First-principles data

Co2Ni2SnSi7 (space group Fmm2)
functional: PET-OMat-S (machine-learned potential)
formation energy per atom: -0.32 eV atom⁻¹